Computed values

## ordered AlP₀.₈₇₅As₀.₁₂₅ (Fmm2)
PBEsol results
mean electron effective mass: 0.31 electron masses

## Pb₃Zn₂S₄Se (R3m)
PET-OMat-S (machine-learned potential) results
remark: doubtful: it relaxed to a cell whose proportions differ from the given one's by over 8%
lowest optical phonon at the zone centre (negative if imaginary): -44.17 cm⁻¹

## MoNb₉ (P4/mmm)
r2SCAN results
density of states within about 0.2 eV of the Fermi level: 1.332 states/eV per atom

## Hf₂IrSi₂ (P4/mbm)
PBEsol results
volume: 15.9 Å³ per atom